Compound; System; Method; Remark; Result
hydroxylated wurtzite ZnO(0001), with 5.6 bridging OH per nm²; "surface Zn atom (bonded to 4 O; 1.3 Å below the adsorbate-free surface's top heavy atom; one of 3 alike) beside the adsorbed product of the step OH* + EtSH → SEt* + H2O, coverage 0.92 per nm²"; PBEsol ΔSCF on r2SCAN+rVV10 geometries; "its lab check passed, but had no case like this; the slab has an unscreened polarization field; the slab's own field lowers the top's lines by roughly 0.2 eV against the substrate's; the product may have lower forms"; Zn 2p3/2 core-level shift with respect to the substrate line 0.51 eV
α-cristobalite SiO2(101) surface with 4.9 single silanol groups per nm²; band of the symmetric Mo-Cl stretch of Cl bonded to Mo (one mode per cell) at the reacting site before the step O-MoCl4* + NH3 → O-MoCl3(NH2)* + HCl (earlier: MoCl5 binds at O-H and loses Cl as HCl), 1.6 nm² surface cell; DFT (PBEsol); -; d_avg of the bonds involved in the stretching mode 2.241 angstrom
Co_2 cluster on the clean GaAs(110) surface; putative global minimum, including any reaction with the surface; r2SCAN+rVV10; "an atom lies within the surface; it reacts with the surface, and a lower structure may well be missing"; "r_min(Co-Co) within the cluster 2.48 angstrom; shortest interatomic distance to Ga in the surface 2.36 angstrom; cluster charge by Bader (QTAIM) partitioning 0.53 e; cluster net spin magnetic moment from Hirshfeld analysis 3.7 μ_B; adhesion energy relative to the free cluster frozen in its supported geometry (positive = bound) 5.13 eV"
a-InGaZnO (In:Ga:Zn = 1:3:2); "O atom (neighbours Zn at 1.90 Å (which has 3 O), Ga at 2.02 Å (5 O), Ga at 2.13 Å (5 O), In at 2.19 Å (6 O); 3.63 Å from the defect) at interstitial H (charge -1; as H on metal; nearest metals Ga at 1.6 Å, Ga at 2.4 Å, Zn at 2.4 Å, Ga at 2.8 Å and Zn at 2.9 Å)"; LAK ΔSCF on r2SCAN geometries; "not checked against measurements; a learned potential made the glass; usually not the lowest form at this charge; includes a lasting rearrangement of the glass; without the cell's charged background, about 0.2 eV higher per unit of positive charge"; O 1s core-level binding energy shift relative to the O average in the defect-free film 0.02 eV
gas-phase dissociative ionization e⁻ + HfCl3(NEtMe) → HfCl2(NEtMe) + Cl⁺ + 2 e⁻; -; ωB97M-V//ωB97X-D3(BJ); not checked against measurements; 0 K thermochemical threshold energy 18.34 eV
hydroxylated monoclinic HfO2(001) surface (7.6 bridging OH/nm²); "O atom (in C6H17HfN2O; bonded to H and Hf, and to Hf of the surface) of the adsorbed product of the step O-Hf(NEtMe)3* + H2O → O-Hf(NEtMe)2(OH)* + HNEtMe (earlier: Hf(NEtMe)4 binds at O-H and loses NEtMe as HNEtMe), coverage 0.95 × 10¹⁴ cm⁻²"; HSE06 ΔSCF on r2SCAN+rVV10 geometries; "not checked against measurements; the product may have lower forms"; shift in O 1s core ionisation energy relative to oxygen attached to 2 H in H2O gas -2.97 eV
t-ZrO2:Tm (P42/nmc) with 12.5% Tm on the cation sublattice and 3.12% charge-compensating V_O on the O sublattice; fully relaxed Zr28Tm4O62 supercell, one special quasi-random structure; DFT (PBEsol); the same calculation in r2SCAN+rVV10 missed its lab check; "⟨ε^S⟩, static relative permittivity 35.7; lowest principal clamped static permittivity ε^S 27.1; intermediate principal value of the clamped static dielectric tensor 38.5; largest principal static dielectric constant at fixed strain 41.4"
gaseous XeF; name: xenon monofluoride; ωB97M-V//ωB97X-D3(BJ); not checked against measurements; "adiabatic ionisation energy 10.51 eV; EA_v 2.94 eV; adiabatic electron affinity (anion is a weakly bound complex of fragments) 3.34 eV; VDE of the anion (dissociated into weakly bound fragments) 3.52 eV"
dimerized Si(100) (2×1) with a single H chemisorbed on every dimer atom; recoil ejection of H from the surface, kick 25° from the outward normal at a random open azimuth to the H atom, which has 1 H-Si bond to the surface and is outermost, 1.18 nm² cell at 0 K; RPBE on r2SCAN geometries; the same calculation in r2SCAN missed its lab check on differences between elements' cohesive energies; frozen-geometry removal energy E_rem of neutral H 3.35 eV
exchange reaction SiH2Cl2(g) + BH3(g) → SiH3Cl(g) + BH2Cl(g); -; ωB97M-V//ωB97X-D3(BJ); not checked against measurements; "298 K reaction enthalpy -4.3 kJ mol⁻¹; ΔG_r at 1 bar and 100 °C -8.0 kJ mol⁻¹; ΔG_r at 1 bar and 200 °C -8.9 kJ mol⁻¹; ΔG_r at 1 bar and 300 °C -9.7 kJ mol⁻¹; ΔG_r at 1 bar and 400 °C -10.5 kJ mol⁻¹"
rutile MgF2; chlorine interstitial (Cl_i); r2SCAN with HSE06 band edges; "a lower state may be missing; a further charge may be stable"; lowest stable charge state q -1 e
ZnO:H (P6₃mc) with [H] = 8.8×10²⁰ cm⁻³ (2.08% of O sites); periodic impurity array (q = 0), undoped r2SCAN latt. params., site sym. 3m, w/o SOC; TASK on r2SCAN geometries; "not checked against measurements; another form is close in energy, and other methods may prefer it"; free electrons per dopant 1
(0001) face of beta-Si3N4 bearing 6.0 NH2 and 6.0 NH species per square nanometre; "Hf atom (in C7H13HfN2; bonded to 2 N and 5 C, and to N of the surface) of the adsorbed product of the step N-Hf(C5H5)(NMe2)2* + NH3 → N-Hf(C5H5)(NH2)(NMe2)* + HNMe2 (earlier: HfCp(NMe2)3 binds at N-H and loses NMe2 as HNMe2), coverage 0.67 × 10¹⁴ cm⁻²"; PBEsol ΔSCF on r2SCAN+rVV10 geometries; "its lab check passed, but had no case like this; its calibration, in a metal, may not carry over; the product may have lower forms; less sure for a transition metal in a compound"; Hf 4f7/2 binding energy (referenced to the vacuum level of the adsorbate-free surface, calibrated to one measured line) 19.25 eV
reaction Al(CH3CH(CH2)CH3)2(N(CH3)2)* → Al(CH3CH(CH2)CH3)(N(CH3)2)* + CH3CH(CH2)CH3* on Al-terminated γ-TiAl(110); -; rev-vdW-DF2; this method missed its lab check; "activation energy (E_a) relative to the adsorbed reactant state 0.07 eV; transition-state energy relative to the gas-phase reactant -1.80 eV"
Mo(N(CH3)2)2* → Mo(N(CH3)2)* + N(CH3)2* on the Mo(321) surface; -; harmonic transition-state theory on r2SCAN+rVV10//rev-vdW-DF2; the same calculation in rev-vdW-DF2 missed its lab check on barriers; "200 °C forward rate constant, log10(k/s⁻¹) 8.4; 300 °C forward rate constant, log10(k/s⁻¹) 9.2; 400 °C forward rate constant, log10(k/s⁻¹) 9.7; base-10 logarithm of the per-site reverse rate constant in s⁻¹ at 300 °C and unit coverages 4.9"
O-doped (10-12)[1-210] symmetric tilt GB in hcp Ru; Ru-site substitution, d = 2.6 Å from the GB plane, GB area per solute 0.69 nm²; r2SCAN meta-GGA; this method missed its lab check; solute segregation energy, referenced to an interstitial site in bulk Ru (negative values favour segregation) -0.45 eV